{"formula": "(In, F) co-doped anatase TiO₂ (1 In_Ti + 1 F_O in 8 f.u.)", "case": "lowest arrangement found, stress-free, space group Cmm2", "xc": "DD-PBE0 on r2SCAN+rVV10 geometries", "remark": "not checked against measurements", "calculated band gap [eV]": 3.62}
{"formula": "3-layer stack of InSe in AbbA BccB CbbC stacking", "case": "sites lettered from the bottom, anions in capitals", "xc": "DFT (LDA)", "remark": "not checked against measurements", "calculated band gap [eV]": 0.83}
{"formula": "scandium-doped wurtzite AlN (33.3% of cation sites)", "case": "(0001) film at +3% biaxial strain, one quasi-random Al32Sc16N48 cell", "xc": "HSE06 on r2SCAN+rVV10 geometries", "remark": "this method missed its lab check", "calculated band gap (counting any defect levels) [eV]": 3.73}
{"formula": "boron-doped wurtzite GaN (4.17% of cation sites)", "case": "(0001) film at 0% biaxial strain, one quasi-random Ga46B2N48 cell", "xc": "DFT-PBEsol", "remark": "the same calculation in HSE06 missed its lab check", "calculated band gap (counting any defect levels) [eV]": 1.99}
{"formula": "a 5-layer stack of BN in Ab Bc Ab Ba Ab stacking", "case": "sites lettered from the bottom, anions in capitals", "xc": "HSE06 on r2SCAN+rVV10 geometries", "remark": "not checked against measurements", "calculated band gap [eV]": 5.62}
{"formula": "Al-doped, O-deficient tetragonal ZrO₂ (P42/nmc) with Al on 12.5% of cation sites and compensating vacancies on 3.12% of O sites", "case": "stress-free, one quasi-random Zr28Al4O62 cell", "xc": "DFT (LDA)", "remark": "not checked against measurements; the tetragonal cell is distorted, and is tetragonal only on average", "calculated band gap (counting any defect levels) [eV]": 3.77}
{"formula": "Ce-doped m-Hf₀.₅Zr₀.₅O₂ (P21/c), 6.25 cat% Ce", "case": "clamped to the polar phase's (001) plane at +3% biaxial strain, in its own lowest orientation, one quasi-random Hf15Zr15Ce2O64 cell", "xc": "HSE06 on r2SCAN+rVV10 geometries", "remark": "not checked against measurements", "calculated band gap (counting any defect levels) [eV]": 4.04}
{"formula": "wurtzite AlN doped with Si (6.25% of cation sites), charge-compensated by cation vacancies (2.08% of cation sites)", "case": "(0001) film at -3% biaxial strain, one quasi-random Al44Si3N48 cell", "xc": "HSE06 on r2SCAN+rVV10 geometries", "remark": "this method missed its lab check", "calculated band gap (counting any defect levels) [eV]": 4.16}
{"formula": "anatase TiO2 with 1 Hf for Ti in 8 formula units", "case": "(101) film at -2% biaxial strain, space group Cm", "xc": "DFT-PBEsol", "remark": "not checked against measurements", "calculated band gap [eV]": 2.23}
{"formula": "polar orthorhombic (Pca21) ZrO2 with Mg on 3.12% of the cation sites and compensating vacancies on 1.56% of the O sites", "case": "(001) film at -3% biaxial strain, one quasi-random Zr31MgO63 cell, uniform polarization reversal through the tetragonal structure", "xc": "HSE06 on r2SCAN+rVV10 geometries", "calculated band gap (at the transition state) [eV]": 5.35}
{"formula": "Pca2₁ ZrO₂ with 6.25% Cd on cation sites, compensated by vacancies on 3.12% of O sites", "case": "stress-free, one quasi-random Zr30Cd2O62 cell, lowest unconstrained path found for polarization reversal in 32 formula units", "xc": "HSE06 on r2SCAN+rVV10 geometries", "calculated band gap (at the transition state) [eV]": 4.62}
{"formula": "boron-doped wurtzite Al₀.₇₅Sc₀.₂₅N (8.33% of cation sites)", "case": "(0001) film at -2% biaxial strain, one quasi-random Al32Sc12B4N48 cell", "xc": "HSE06 on r2SCAN+rVV10 geometries", "remark": "this method missed its lab check", "calculated band gap (counting any defect levels) [eV]": 3.56}
{"formula": "t-HfO₂ (space group P42/nmc) with 12.5% W on the cation sublattice and 6.25% compensating cation vacancies per cation site", "case": "stress-free, one quasi-random Hf26W4O64 cell", "xc": "DFT-HSE06", "remark": "not checked against measurements; the tetragonal cell is distorted, and is tetragonal only on average", "calculated band gap (counting any defect levels) [eV]": 4.12}
{"formula": "tetragonal (P42/nmc) Hf0.5Zr0.5O2 with Zn on 3.12% of the cation sites and compensating vacancies on 1.56% of the O sites", "case": "clamped to the polar phase's (001) plane at 0% biaxial strain, in its own lowest orientation, one quasi-random Zr16Hf15ZnO63 cell", "xc": "HSE06 on r2SCAN+rVV10 geometries", "remark": "not checked against measurements", "calculated band gap (counting any defect levels) [eV]": 5.66}
{"formula": "polar orthorhombic (Pca21) ZrO2 with Ce on 6.25% of the cation sites", "case": "(111) film at 0% biaxial strain, one quasi-random Zr30Ce2O64 cell, lowest unconstrained path found for polarization reversal in 32 formula units", "xc": "HSE06 on r2SCAN+rVV10 geometries", "calculated band gap (at the transition state) [eV]": 4.09}
{"formula": "rutile-phase TiO₂ containing 2 Y in place of Ti and 1 vacant O site per 8 formula units", "case": "lowest arrangement found, (101) film clamped to the lattice of SnO2, space group P1", "xc": "DD-PBE0 on r2SCAN+rVV10 geometries", "remark": "not checked against measurements", "calculated band gap [eV]": 4.24}
{"formula": "rock salt Al0.83Sc0.17N with compensating vacancies on 2.08% of the cation sites and compensating vacancies on 2.08% of the N sites", "case": "stress-free, one quasi-random Al39Sc8N47 cell", "xc": "r2SCAN+rVV10", "remark": "the same calculation in HSE06 missed its lab check", "calculated band gap (counting any defect levels) [eV]": 1.86}
{"formula": "polar orthorhombic ZrO₂ (space group 29) with a cation-site Ti fraction of 6.25%", "case": "stress-free, one quasi-random Zr30Ti2O64 cell, uniform polarization reversal through the tetragonal structure", "xc": "HSE06 on r2SCAN+rVV10 geometries", "calculated band gap (at the transition state) [eV]": 4.83}
{"formula": "TiO₂ in its rutile form", "case": "(111) film clamped to the lattice of MoO2, space group C2/c", "xc": "DD-PBE0 on r2SCAN+rVV10 geometries", "remark": "not checked against measurements", "calculated band gap [eV]": 3.36}
{"formula": "perovskite-type SrTiO₃ in which magnesium replaces 1 of the titanium atoms and lanthanum replaces 2 of the strontium atoms in 8 formula units", "case": "lowest arrangement found, stress-free, space group P1", "xc": "DFT-PBEsol", "remark": "not checked against measurements", "calculated band gap [eV]": 2.21}
{"formula": "Sc-doped, O-deficient tetragonal Hf₀.₅Zr₀.₅O₂ (P42/nmc) with Sc on 6.25% of cation sites and compensating vacancies on 1.56% of O sites", "case": "clamped to the polar phase's (001) plane at -2% biaxial strain, in its own lowest orientation, one quasi-random Hf15Zr15Sc2O63 cell", "xc": "HSE06 on r2SCAN+rVV10 geometries", "remark": "not checked against measurements", "calculated band gap (counting any defect levels) [eV]": 5.65}
{"formula": "Pca2₁ Hf₀.₅Zr₀.₅O₂ with 6.25% Ca on cation sites, compensated by vacancies on 3.12% of O sites", "case": "stress-free, one quasi-random Hf15Zr15Ca2O62 cell", "xc": "DFT-HSE06", "remark": "not checked against measurements", "calculated band gap (counting any defect levels) [eV]": 5.15}
{"formula": "rutile-phase TiO₂ containing 2 Sc in place of Ti and 1 vacant O site per 8 formula units", "case": "lowest arrangement found, (110) film at 0% biaxial strain, space group Imm2", "xc": "DFT-PBEsol", "remark": "not checked against measurements; for one orientation of the dopants", "calculated band gap [eV]": 2.32}
{"formula": "Nd-doped monoclinic Hf₀.₅Zr₀.₅O₂ (P21/c) with Nd on 12.5% of cation sites and charge-compensating vacancies on 3.12% of O sites", "case": "stress-free, one quasi-random Hf14Zr14Nd4O62 cell", "xc": "DFT-r2SCAN", "remark": "not checked against measurements; 4f levels left out", "calculated band gap (counting any defect levels) [eV]": 4.14}